| Compound | Space group | Case | Functional | Electron affinity [eV] |
|---|---|---|---|---|
| ZrTiO4 | P2/c | (001) surface, 10.2 Å film | DFT-r2SCAN | 3.6 |